DFT results

monoclinic ordered Ga0.7Al0.3 (C2/m, No. 12), (110) facet, 11.5 Å slab by r2SCAN+D4 => work function Φ 4.31 eV
monoclinic trilithium tantalate (Li3TaO4) (P2/c, No. 13), P-for-O substitution (PO) (5-fold site), substituted fraction x = 1/16 by DFT (PBEsol) (remark: doubtful) => net magnetic moment of the simulation cell (spin only) 0.996 Bohr magnetons, largest local magnetic moment (spin contribution) 0.301 Bohr magnetons
hexagonal Al5Co2 (P6_3/mmc, No. 194), Ni-for-Co substitution (NiCo) (6-fold site), substituted fraction x = 1/8 by hybrid DFT (HSE06) => energy of substitution -0.49 eV
tetragonal ordered In0.4Al0.6P (I-4m2, No. 119), S-for-P substitution (SP) (next to 4 In), substituted fraction x = 1/25 by DFT (r2SCAN) => energy of substitution 0.37 eV
tetragonal In4RhIr3 (I4/mmm, No. 139) by DFT (PBEsol) => volume 16.5 Å3/atom
monoclinic PtZrSe2Te2 (Cm, No. 8), two-dimensional structure, 1 monolayer by r2SCAN+D3(BJ) (remark: doubtful) => ionisation energy 5.09 eV
tetragonal Ni2RhFe (I4/mmm, No. 139) by DFT (r2SCAN) => volume 11.9 Å3/atom
InTi2N MAX phase by MS1 => D(E) averaged from about 0.4 eV below to about 0.4 eV above E_F 0.499 states/eV per atom